First-principles data

| compound | space group | theory | K0 [GPa] |
|---|---|---|---|
| YIrInGa4 | P4/mmm | r2SCAN | 99 |